When Ta on the Al sublattice at the Σ5 (210)[001] symmetric tilt GB of Cu3Au-type Al₃Sc (substituting on the most open Al site, one solute atom per 1.12 nm²) is calculated with r²SCAN (remark: not checked against measurements), the solute segregation energy, referenced to a substitutional site in bulk Al₃Sc (negative values favour segregation) is -0.41 eV.